First-principles data

BeAg2TiS4 (I-42m) (-3% uniaxial strain along [100]) was studied in GGA-PBEsol, where its atomic volume equals 19.4 A^3/atom. Within optPBE-vdW, AgHg2BSe4 (I-4) (+0.8% biaxial strain in the (001) plane) (remark: without LO-TO splitting) is found to have a highest phonon wavenumber at q = 0 (without LO–TO splitting) of 496 cm-1. Within HSE06+BSE, tetragonal Ge2 In1 Nb1 O8 (I-4m2, no. 119) is found to have a binding energy of the first direct exciton of 0.577 eV, an energy of the first bright exciton of 4.242 eV and a n at 589 nm including e–h interaction of 2.253. Within GGA-PBEsol, monoclinic Ca1 O5 Ti2 (C2, no. 5) is found to have a softest optical mode frequency at q = 0 (negative if unstable) of -82.19 cm-1, a mean electronic dielectric constant ε_∞ of 5.387 and a zero-frequency electronic refractive index (directional average) of 2.321.